1. PdBa2S (space group R-3m, rhombohedral): M05 calculated minimum direct band gap 1.668 eV
2. CaAlCl5 (space group C2/c): PBEsol (remark: doubtful) reciprocal of the direction-averaged inverse hole effective mass 1.974 m0
3. Pt5Ge (space group Cmmm, orthorhombic): PET-OMat-S (machine-learned potential) V/N 15.6 Å^3/atom
4. auric chloride (space group P2_1/c, monoclinic), +4.5% shear deformation between [001] and [010]: GW (G0W0 from r2SCAN) calculated minimum direct band gap 3.232 eV, optical transition energy (median) 7.755 eV
5. HfTa2SiC4 (space group P3m1, trigonal): PET-OMat-S (machine-learned potential) V/N 13.7 Å^3/atom
6. Ti2Cu3 (space group P4/nmm): PBEsol+DMFT max. long-lived d moment (PM state) 0.363 μ_B, largest instantaneous d-shell moment m_inst 1.695 μ_B, quasi-particle mass in units of the bare band mass 1.385
7. α-Pd3Nb, biaxially strained by +3% in the (110) plane: TPSS N(E) within ~0.2 eV of EF 0.493 states/eV per atom, Fermi-surface average of vF 4.426 10⁵ m/s
8. WInLaO6 (space group P312, trigonal): evGW@r2SCAN calculated minimum direct band gap 5.086 eV